First-principles data

compound  space group  case  functional  result
(001)-oriented rock-salt TiC surface  Fm3̄m  thickness t = 10.7 Å  r²SCAN+rVV10  density of states within about 0.2 eV of the Fermi energy 0.133 states/eV per atom
orthorhombic MgCa  Cmmm  -  PBE+D3  density of states within about 0.2 eV of the Fermi energy 0.670 states/eV per atom
(112̄0)-oriented trigonal NbTaCN surface  P3m1  thickness t = 7.5 Å  DFT (LDA)  density of states within about 0.2 eV of the Fermi energy 0.655 states/eV per atom
AlPt  -  (110) slab, ≈13 Å thick, Al → Ge substitution at the outermost Al sites  DFT-PBEsol  density of states within about 0.2 eV of the Fermi energy 0.385 states/eV per atom
CoNi2Si6  I4/mmm  (100) surface, 7.6 Å film  DFT-PBEsol  density of states within about 0.2 eV of the Fermi energy 0.280 states/eV per atom
Ga₃Ta₂  -  (100) slab, approx. thickness: 10 Å, orientation: {310} (parent cubic basis), substitution: In for outermost Ga  DFT-PBE  density of states within about 0.2 eV of the Fermi energy 0.570 states/eV per atom
cubic ZnIrHfCa  F4̄3m  -  DFT-PBEsol  density of states within about 0.2 eV of the Fermi energy 0.553 states/eV per atom; average band velocity magnitude at E_F 5.454 10⁵ m/s; G_H 35.09 GPa; aggregate Young's modulus Y (VRH) 95.86 GPa; elastic stiffness coefficient c11 164.3 GPa; elastic stiffness coefficient c12 96.73 GPa
fluorite-type CoSi₂  -  -  WC  density of states within about 0.2 eV of the Fermi energy 0.339 states/eV per atom; average band velocity magnitude at E_F 7.556 10⁵ m/s